DFT results

orthorhombic Hf2W2N3 (Imm2, #44), biaxial ε_∥ = -3%, (010) plane; MACE-MPA-0 (machine-learned potential); cell volume per atom: 12 Å³ per atom
Fe3Co2Al3 (R3m), at 6 GPa; PBEsol; density of states within about 0.2 eV of the Fermi energy: 0.654 states/eV per atom; spin polarization around the Fermi energy: 38.05 %; maximum spin magnetic moment on a single atom: 2.348 μB
BaSc2FeO6 (R-3); WC; magnetization M: 0.2 μ_B/atom
TiFe4Ir (F-43m), -1.2% uniaxial strain along [001]; PBEsol; cell volume per atom: 12 Å³ per atom
orthorhombic Ba2CuP2 (Cmc21, #36); HSE06; calculated bandgap: 0.0 eV
CdSn4Se5 (I4/m), +1.5% biaxial strain in the (001) plane; PBEsol; cell volume per atom: 26 Å³ per atom
rhombohedral Na3Ag3As2 (R-3m, #166); B1WC; calculated bandgap: 1.0 eV
tetragonal Cs2ZrClBr5 (I4mm, #107); r²SCAN; isotropic shear modulus μ (Hill approximation): 6.31 GPa; Young's modulus (Voigt–Reuss–Hill average): 15.98 GPa; C11: 20.77 GPa; C12: 5.13 GPa; C13: 8.31 GPa
α-BaZrP2O8 (C2/m); r²SCAN; calculated minimum vertical band gap: 4.994 eV
tetragonal Nb5Mo (P4/mmm, #123), +1.8% [001]/[110] shear strain; MACE-MPA-0 (machine-learned potential); strain energy E_s: -0.060 meV atom⁻¹; σ_shear: -0.049 GPa
cubic TaFe2 (Fd-3m, #227); rMS-RPBEl; magnetization M: 0.9 μ_B/atom
K2LaNb5O15 (P4/mbm), -1.2% biaxial strain in the (001) plane; r²SCAN; lattice constant a: 12.47 Å; c-axis lattice parameter: 3.939 Å; volumetric mass density: 4.995 g/cm3; avg. NN distance r_NN: 2.047 Å; shortest center-to-vertex distance in the O coordination polyhedron: 1.888 Å; longest O–neighbour distance in the first coordination sphere: 2.032 Å